First-principles data

compound; system; functional; remark; most stable defect charge state at the valence-band edge of 4H-SiC [e]; stable charge state for EF at the 4H-SiC conduction band minimum [e]
Al on Si's site near the interface of nitrided SiO2 on the polar faces of 4H-SiC; 0.5 Å into the 4H-SiC from interface 1, the Si face, (0001), of 4H-SiC against nitrided SiO2; HISS; "one site in one model; shallow levels aren't counted"; 0.00; -1